{"compound": "acetic acid adsorbed on fluorinated bixbyite Y2O3(111), with 9.3 F per nm²", "system": "coverage 0.52 per nm², intact", "method": "ωB97M-V//r²SCAN+rVV10", "remark": "not checked against measurements; one of several forms of this termination; at best metastable, as a reacted form is lower in r2SCAN+rVV10", "adsorption energy (negative if bound) [eV]": -1.14}
{"compound": "SiCl4* on Mo3Si(110) (Si-terminated) with 7.4 Br per nm² pre-adsorbed", "system": "simulation cell of 1.35 nm² in the surface plane", "method": "r²SCAN+rVV10//rev-vdW-DF2", "remark": "the same calculation in rev-vdW-DF2 missed its lab check on clean surfaces", "adsorption energy (negative if bound) [eV]": -0.38, "change in adsorption energy from the clean surface (positive if weaker) [eV]": 0.10}
{"compound": "NH3 adsorbed on Rh(211) precovered with 1.7 (MeCp) per nm²", "system": "1.78 nm² cell", "method": "optB88-vdW//rev-vdW-DF2", "remark": "the same calculation in rev-vdW-DF2 missed its lab check on clean surfaces; the layer has a lower arrangement that the search missed", "adsorption energy (negative if bound) [eV]": -0.98}
{"compound": "RuCp2 adsorbed on chlorinated α-Al2O3(0001), with 5.1 terminal Cl and 5.1 bridging OH per nm²", "system": "molecular adsorption, coverage 0.73 nm⁻²", "method": "ωB97M-V//r²SCAN+rVV10", "remark": "not checked against measurements", "adsorption energy (negative if bound) [eV]": -0.38}